the splitting of surface-bound NH3 into surface-bound NH2 and one H adatom on Mo(110) with C6H5C2H5 preadsorbed at an areal density of 1.7 nm⁻² (1.75 nm² cell, PhEt: ethylbenzene) was studied in rev-vdW-DF2 (remark: this method missed its lab check on clean surfaces' barriers; the search may have missed a lower arrangement of the layer; the clean surface's cell may differ in width), where its change in transition-state energy from the clean surface, with both energies relative to the gas equals 0.19 eV.
Within RPBE//rev-vdW-DF2, the reaction Ir(cyclo[CCH2CH2CHCHCH2CH2CH])(MeCp)* → Ir(MeCp)* + cyclo[CCH2CH2CHCHCH2CH2CH]* on Ir(111) precovered with 5.0 O per nm² (periodic surface cell of 1.61 square nanometres) (remark: only an estimate, as no saddle converged; the clean surface's cell may differ in width; the clean surface's value is doubtful) is found to have a change in transition-state energy from the clean surface, with both energies relative to the gas of 1.52 eV.
the dissociation of adsorbed N2H4 into adsorbed NH2NH and H on Ru(0001) with 1.9 preadsorbed Cp ligands per nm² (periodic surface cell of 1.59 square nanometres) was studied in rev-vdW-DF2 (remark: this method missed its lab check on clean surfaces' barriers; the clean surface's cell may differ in width), where its change in transition-state energy from the clean surface, with both energies relative to the gas equals 0.41 eV.
Within r2SCAN+rVV10//rev-vdW-DF2, the reaction Rh(acac)(CO)2* → Rh(CO)2* + acac* on Rh(111) precovered with 23.5 B per nm² (1.57 nm² cell, acac: acetylacetonate) (remark: the same calculation in rev-vdW-DF2 missed its lab check on clean surfaces' barriers; the layer has a lower arrangement that the search missed; the saddle has no imaginary mode on a rigid slab; the surface itself rearranges; the search may have missed a lower arrangement of the layer; the slab's lower magnetic state isn't used; it binds differently on the clean surface) is found to have a change in transition-state energy from the clean surface, with both energies relative to the gas of 1.29 eV.
Within optB88-vdW//rev-vdW-DF2, the reaction Sc(CH3NC(CH3)NCH2)* → Sc* + CH3NC(CH3)NCH2* on Al/Sc-terminated Al3Sc(111) precovered with 12.1 N per nm² (periodic surface cell of 1.16 square nanometres) (remark: the same calculation in rev-vdW-DF2 missed its lab check on clean surfaces' barriers; the layer has a lower arrangement that the search missed; the surface itself rearranges; counts from the reactant's rearranged layer; the top may be too high, as its layer is in a higher form than the reactant's; may include a further rebuilding of the surface; only an estimate, as no saddle converged; it binds differently on the clean surface; the clean surface's value is doubtful) is found to have a change in transition-state energy from the clean surface, with both energies relative to the gas of -2.22 eV.
the reaction AlH3(N(CH3)3)* → AlH3* + N(CH3)3* on Al/Ni-terminated NiAl(110) precovered with 8.5 CO per nm² (0.94 nm² cell) was studied in rev-vdW-DF2 (remark: this method missed its lab check on clean surfaces' barriers; only an estimate, as no saddle converged; the clean surface's value is doubtful), where its change in transition-state energy from the clean surface, with both energies relative to the gas equals 1.57 eV.
the dissociation of adsorbed Al(C2H5)3 into adsorbed Al(C2H5)2 and C2H5 on Al-terminated θ-CuAl2(001) with 6.2 preadsorbed C2H5 per nm² (periodic surface cell of 1.46 square nanometres) was studied in rev-vdW-DF2 (remark: this method missed its lab check on clean surfaces' barriers; the surface itself rearranges; the layer rearranges into a higher form than its reference, and a lower one may exist; it binds differently on the clean surface), where its change in transition-state energy from the clean surface, with both energies relative to the gas equals 2.70 eV.
the reaction Ti(C6H6)2* → Ti(C6H6)* + C6H6* on Si-terminated C54-TiSi2(111) precovered with 17.6 Si per nm² (periodic surface cell of 1.82 square nanometres) was studied in rev-vdW-DF2 (remark: this method missed its lab check on clean surfaces' barriers; the layer is metastable; DFT didn't follow the whole path; the clean surface's cell may differ in width; the clean surface's value is doubtful), where its change in transition-state energy from the clean surface, with both energies relative to the gas equals -0.09 eV.
the dissociation of Si2H6* into SiH3SiH2* and H* on the Si-terminated (112) surface of tetragonal MoSi2 precovered with 16.9 Si/nm² (periodic surface cell of 1.24 square nanometres) was studied in r2SCAN+rVV10//rev-vdW-DF2 (remark: the same calculation in rev-vdW-DF2 missed its lab check on clean surfaces' barriers; the layer has a lower arrangement that the search missed; the surface itself rearranges; counts from the reactant's rearranged layer; it binds differently on the clean surface), where its change in transition-state energy from the clean surface, with both energies relative to the gas equals -0.08 eV.
Within RPBE//rev-vdW-DF2, the reaction Si2Cl6* → 2 SiCl3* on Ni/Si-terminated NiSi(111) precovered with 2.6 Si per nm² (periodic surface cell of 1.16 square nanometres) (remark: only an estimate, as no saddle converged; the clean surface's value is doubtful; it binds differently on the clean surface) is found to have a change in transition-state energy from the clean surface, with both energies relative to the gas of 0.40 eV.
the reaction RuO4* → RuO3* + O* on Al-terminated RuAl(100) precovered with 16.7 O per nm² (1.07 nm² cell) was studied in rev-vdW-DF2 (remark: this method missed its lab check on clean surfaces' barriers; the layer has a lower arrangement that the search missed; the surface itself rearranges; the layer rearranges into a lower form than its reference; a reactant or product has no intact minimum; it binds differently on the clean surface), where its change in transition-state energy from the clean surface, with both energies relative to the gas equals 3.51 eV.
Within rev-vdW-DF2, the reaction N2* → 2 N* on Co/Si-terminated CoSi(100) precovered with 15.4 Si per nm² (periodic surface cell of 1.17 square nanometres) (remark: this method missed its lab check on clean surfaces' barriers; the surface itself rearranges; it binds differently on the clean surface) is found to have a change in transition-state energy from the clean surface, with both energies relative to the gas of -0.98 eV.